DFT results

Sc3Si5 (space group P-62m), (10-10) surface by r2SCAN+rVV10 -> surface energy per unit area 1.24 J m-2
Ag2Ga (space group No. 189), (10-11) slab by r²SCAN -> surface energy per unit area 0.84 J m-2
FePd7 (space group I4/mmm), (116) surface by r²SCAN -> surface energy per unit area 1.72 J m-2
SrPm4S5 (space group R-3m), (10-17) surface by r²SCAN -> surface energy per unit area 0.77 J m-2
Na3Sn (space group No. 139), (100) slab by r²SCAN -> surface energy per unit area 0.37 J m-2
TiRhAs (space group No. 62), (210) slab by r²SCAN -> surface energy per unit area 1.43 J m-2
MgB12 (space group Fm-3m), (331) surface by r2SCAN+rVV10 -> surface energy per unit area 2.73 J m-2
FeNiPt2 (space group No. 123), (212) slab by r²SCAN -> surface energy per unit area 2.12 J m-2
Lu12TaSb3O28 (space group No. 12), (30-1) slab by r²SCAN -> surface energy per unit area 1.10 J m-2
HfFe3Co8Ga4 (space group R-3m), (11-20) surface by r²SCAN -> surface energy per unit area 2.13 J m-2
SrRh4Bi12 (space group No. 204), (301) slab by r2SCAN+rVV10 -> surface energy per unit area 0.89 J m-2
Nb3Tc (space group No. 123), (212) slab by r²SCAN -> surface energy per unit area 2.84 J m-2
Sc3SbSe2 (space group No. 15), (131) slab by PBEsol -> surface energy per unit area 0.50 J m-2
YGe3 (space group No. 63), (101) slab by r²SCAN (remark: perhaps lowered by a distortion) -> surface energy per unit area 0.98 J m-2
Ca32ZrTi7N32 (space group P1), (1-11) surface by r²SCAN (remark: may be polar) -> surface energy per unit area 1.26 J m-2
CaMnGe2O6 (space group C2/c), (110) surface by r2SCAN+U -> surface energy per unit area 0.76 J m-2
Zr5InPb3 (space group P63/mcm), (11-20) surface by r²SCAN -> surface energy per unit area 1.36 J m-2
CaSnO3 (space group No. 12), (001) slab by r²SCAN -> surface energy per unit area 0.71 J m-2
SrMg2As2 (space group P-3m1), (0001) surface by r²SCAN -> surface energy per unit area 0.71 J m-2
WNiP (space group P-62m), (11-20) surface, no spin by r²SCAN -> surface energy per unit area 1.89 J m-2
C6H6O8N4F4 (space group P21/c), (10-1) surface by r2SCAN+rVV10 -> surface energy per unit area 0.24 J m-2
CuAuInAlTe4 (space group I-4), (123) surface by r2SCAN+rVV10 (remark: may be polar) -> surface energy per unit area 0.51 J m-2
YNiAl2 (space group No. 63), (010) slab, non-spin-polarized by r²SCAN -> surface energy per unit area 1.44 J m-2
MgHfO3 (space group R-3), (10-17) surface by r²SCAN -> surface energy per unit area 1.15 J m-2
Sr7MgMn4Fe4O24 (space group No. 160), (01-12) slab by r²SCAN -> surface energy per unit area 1.20 J m-2
spinel MgRh2O4, (331) slab by r²SCAN -> surface energy per unit area 2.05 J m-2
SnW2O8 (space group No. 13), (100) slab by r²SCAN -> surface energy per unit area 0.45 J m-2
Hf2VFeAl2 (space group No. 63), (001) slab by r²SCAN -> surface energy per unit area 2.12 J m-2
Li2Sn2S3 (space group No. 15), (110) slab by r2SCAN+rVV10 -> surface energy per unit area 0.37 J m-2
Cs2HgSiTe4 (space group No. 121), (101) slab by r2SCAN+rVV10 -> surface energy per unit area 0.34 J m-2
Ag2CdSnSeS3 (space group No. 7), (10-1) slab by r²SCAN -> surface energy per unit area 0.35 J m-2
Y24Al7RuO48 (space group No. 8), (021) slab by r²SCAN -> surface energy per unit area 1.12 J m-2